Computed values

Crystal  Symmetry  Case  Functional  Remark  Result
magnesium cyanamide  R-3m  -  r2SCAN  -  c33 409.3 GPa; c44 2.93 GPa; Poisson's ratio (Hill) 0.381
HfVI6  P-31m  -  HSE06+D3(BJ)  not the ground state  calculated bandgap energy 1.84 eV
GaAlN2  P3m1  -1.2% biaxial strain in the (10-10) plane  BEEF-vdW  -  calculated bandgap energy 2.86 eV
HfAuCuIn  F-43m  at the lattice parameters of HfPdCuIn  r2SCAN  -  mean distance to the closest neighbouring atom 2.796 Å; average Au-site bond length (8 nearest neighbors) 2.796 Å
AuC2N3  Cmcm  -  LDA  doubtful: it relaxed to a cell whose proportions differ from the given one's by over 8%  volume per atom 12.7 Å³ per atom
AcInSe2  R-3m  -  HSE06  -  calculated E_g (direct) 1.887 eV
molybdenum diphosphide  C2/m  -  PBEsol  -  lowest ω_opt(Γ) (< 0 if imaginary) 186.0 1/cm
HgAs2S4  C2/m  -  r2SCAN  -  m_e* 0.39 m_0
Ba2Fe2Rh2BiAs3  C2  -  PBEsol+DMFT  -  max. long-lived d moment (PM state) 0.651 μ_B; maximum equal-time d-shell moment 1.950 μ_B; quasiparticle mass renormalization 1.441
Na2BiH  I4mm  -  PBEsol  -  formation energy per atom -0.16 eV atom⁻¹
PbSi3C3Sn  Pm  +1% equibiaxial strain in (001)  HSE06  -  calculated bandgap energy 0.00 eV
Ga4B2As3Sb3  P3m1  -  LDA  -  volume per atom 21.9 Å³ per atom